Simulation summary

Calculations on a freestanding NW (wire axis ∥ [0001], D = 1.07 nm) of Ti (P6_3/mmc) (24 atoms in one repeat length) with RPBE on rescaled r2SCAN geometries (remark: this method missed its lab check on elements' work functions) yield a Φ of 3.24 eV.
With r²SCAN, we obtain for a free-standing 1.18 nm thick (111) film of Mo (Im-3m) (13 atomic layers, with 5.8 Cl atoms/nm² adsorbed in an ordered layer on the top face) (remark: this method missed its lab check on elements' work functions) a mean work function φ (upper and lower surfaces) of 4.27 eV.
With rev-vdW-DF2//r2SCAN+rVV10, we obtain for a rearranged form of bare C54-TiSi2(001), after adsorbing 7.7 S per nm² (1.57 nm² cell) (remark: a rebuilt layer, which a real surface needn't reach) an electron work function of 4.76 eV and a work-function difference, modified minus unmodified surface of 0.18 eV.
With RPBE on rescaled r2SCAN geometries, we obtain for a free-standing 1.1 nm thick (100) film of CoSi (P213) (20 atomic layers, both faces Co/Si-terminated and cut 0.87 Å above the next Co/Si layer, with 5.2 N atoms/nm² adsorbed in an ordered layer on the top face) (remark: this method missed its lab check on elements' work functions) a mean work function φ (upper and lower surfaces) of 5.00 eV.
With r²SCAN, we obtain for a free-standing (0001) slab, 1.3 nm thick, of TaN (P-6m2) (9 atomic layers, Ta-terminated on both sides, ordered H adlayer of 6.7 atoms/nm² on the top surface) (remark: this method missed its lab check on elements' work functions) a mean work function φ (upper and lower surfaces) of 4.99 eV.
With rev-vdW-DF2, we obtain for a CHC adlayer on Al-terminated D0₂₃ ZrAl3(110) (A = 1.47 nm²) (remark: the surface itself rearranges) a surface work function at 11.6 adsorbates/nm² of 3.50 eV and a Δq_Bader per adsorbate (mean, negative for electron gain) at 11.6 nm⁻² of -2.03 e.
With r2SCAN+rVV10, we obtain for initially bare NbN(100), after replacing 2.6 N per nm² by O (0.78 nm² cell) (remark: a rebuilt layer, which a real surface needn't reach) an electron work function of 3.85 eV and a work-function difference, modified minus unmodified surface of 0.67 eV.
With PBEsol on rescaled r2SCAN geometries, we obtain for a freestanding NW (wire axis ∥ [100], D = 1.32 nm) of ScAl (Pm-3m) (Al12Sc12 per period, 24 atoms in total) (remark: this method missed its lab check on elements' work functions) a Φ of 3.61 eV.
With RPBE on rescaled r2SCAN geometries, we obtain for a free-standing 0.69 nm thick (100) film of NbAs (I41md) (4 atomic layers, with 2.4 O atoms/nm² adsorbed in an ordered layer on the top face) (remark: this method missed its lab check on elements' work functions) a mean work function φ (upper and lower surfaces) of 4.44 eV.
Calculations on a freestanding NW (wire axis ∥ [2-1-10], D = 1.91 nm) of MoP (P-6m2) (Mo32P32 per period, 64 atoms in total) with r²SCAN (remark: this method missed its lab check on elements' work functions; magnetic here, unlike the bulk, perhaps spuriously) yield a Φ of 4.50 eV.
With PBEsol on rescaled r2SCAN geometries, we obtain for a freestanding NW (wire axis ∥ [110], D = 0.6 nm) of HfN (Fm-3m) (Hf4N4 per period, 8 atoms in total) (remark: this method missed its lab check on elements' work functions) a Φ of 3.54 eV.
Calculations on N-covered Ir(100) at a coverage of 0.9 N atoms/nm², starting from the clean surface (cell area 1.18 nm²) with RPBE//r2SCAN+rVV10 (remark: r2SCAN+rVV10 missed its lab check on level shifts) yield an electron work function of 5.40 eV and a work-function difference, modified minus unmodified surface of 0.00 eV.
With rev-vdW-DF2, we obtain for NH3(ads) on Rh(100) (A = 1.16 nm²) a surface work function at 6.9 adsorbates/nm² of 2.31 eV and a Δq_Bader per adsorbate (mean, negative for electron gain) at 6.9 nm⁻² of 0.01 e.
With PBEsol on rescaled r2SCAN geometries, we obtain for a free-standing 1.14 nm thick (110) film of Cu (Fm-3m) (9 atomic layers, with 5.5 N atoms/nm² adsorbed in an ordered layer on the top face) (remark: this method missed its lab check on elements' work functions) a mean work function φ (upper and lower surfaces) of 4.73 eV.
With r²SCAN, we obtain for a freestanding NW (wire axis ∥ [2-1-10], D = 0.74 nm) of Re (P6_3/mmc) (8 atoms in one repeat length) (remark: this method missed its lab check on elements' work functions; partly reconstructed from the ideal cut) a Φ of 4.61 eV.
With PBEsol on rescaled r2SCAN geometries, we obtain for a free-standing (101) slab, 0.36 nm thick, of Os2Al3 (I4/mmm) (6-layer slab, Al-terminated on both sides, outermost Al–Al interlayer spacing 0.59 Å before relaxation) (remark: this method missed its lab check on elements' work functions) a Φ of 3.67 eV.